{"compound": "sodalite-type Al6Ca4O12Te", "method": "Boltzmann equation in r²SCAN", "mean relative phonon linewidth at 300 K (r2SCAN) [%]": 3.1}
{"compound": "orthorhombic sodium tetrahydrogallate", "space_group": "#63", "method": "Boltzmann equation in r²SCAN", "mean relative phonon linewidth at 300 K (r2SCAN) [%]": 23.5}
{"compound": "orthorhombic GaGd3O", "space_group": "#62", "system": "temperature: 300", "method": "Boltzmann equation in r²SCAN", "mean relative phonon linewidth at 300 K (r2SCAN) [%]": 2.3, "fraction of the phonon thermal conductivity carried by interband tunneling at 300 K (r2SCAN BTE) [%]": 7.60}
{"compound": "gurimite (barium orthovanadate)", "method": "Boltzmann equation in r²SCAN", "mean relative phonon linewidth at 300 K (r2SCAN) [%]": 8.0}